monoclinic ZrTi2PdSi4 in Pm, no. 6, germanium replacing silicon (next to 2 Pd, 2 Si and 4 Ti), Ge doping level: 12.5% by r²SCAN → electronic density of states near the Fermi level (within about 0.4 eV) 0.462 states/eV per atom
YScAs in P4/nmm, (100) surface, 6.1 Å film by LDA → vacuum work function 3.57 eV
rhombohedral ordered K2.5Li0.5Sb in R-3m, no. 166 by r²SCAN → shear modulus (VRH average) 5.47 GPa, VRH-averaged elastic modulus E 14.56 GPa, C11 30.06 GPa, C12 12.01 GPa, C13 2.65 GPa, C33 34.39 GPa
monoclinic InGa6P3Sb4 in Cm, no. 8 by PBEsol+D3 → theoretical E_LUMO − E_HOMO 0.000 eV
monoclinic La3Cu4Zn7 in C2/m, no. 12 by r²SCAN → electronic density of states near the Fermi level (within about 0.4 eV) 0.519 states/eV per atom
trigonal Fr2KI3 in P-3m1, no. 164 by SG4 → shear modulus (VRH average) 4.27 GPa, VRH-averaged elastic modulus E 11.06 GPa, C11 13.90 GPa, C12 5.13 GPa, C13 7.57 GPa, C33 12.73 GPa
NiSn2 in Pnma, (010) surface, 4.0 Å film by r²SCAN (remark: doubtful) → electronic density of states near the Fermi level (within about 0.2 eV) 0.742 states/eV per atom
Na2ZnPH in P21/m, (100) surface, 12.0 Å film by r2SCAN+rVV10 → specific surface energy 0.39 J/m²